DFT results

According to r2SCAN+rVV10, a surface Ti atom (bonded to 2 H and 11 Ti; 0.3 Å below the adsorbate-free surface's top heavy atom) beside reacted SiMe3(NHSiMe3) (split into C6H12NSi2 (on Ti) and 7 × H (on Ti)) on bare Ti(0001) (coverage 0.84 per nm²) (remark: other products may be lower) has a shortest bond length Ti-H of 1.79 Å, a longest bond length Ti-H of 1.81 Å, a shortest bond length Ti-Ti of 2.68 Å and a longest bond length Ti-Ti of 3.79 Å.